Simulation summary

Task: estimate the r²SCAN result for CeCuO3 in #167.
Answer: ρ 7.316 g cm⁻³, mean distance to the closest neighbouring atom 2.047 Å, lattice parameter a 5.537 Å, lattice constant c 12.91 Å and mean distance d_avg of the 9 nearest atoms from the Ce site 2.559 Å

Q: What does r²SCAN give for TaW2Ti4V2 in C2/m?
A: The ρ is 9.708 g cm⁻³, the mean distance to the closest neighbouring atom is 2.641 Å, the lattice parameter a is 13.11 Å, the b is 4.469 Å, the lattice constant c is 5.297 Å and the conventional-cell β is 111.9 °.

Task: estimate the GGA-PBEsol result for Au5MnSb in #123.
Answer: ρ 14.62 g cm⁻³, mean distance to the closest neighbouring atom 2.837 Å, lattice parameter a 3.998 Å, lattice constant c 8.252 Å and average distance from the Au site to its first coordination shell 2.849 Å

Q: What does r²SCAN give for Ba3O9Sn2Zr in #123 (under an applied pressure of 3 GPa)?
A: The ρ is 6.925 g cm⁻³, the mean distance to the closest neighbouring atom is 2.229 Å and the mean distance d_avg of the 6 nearest atoms from the Sn site is 2.062 Å.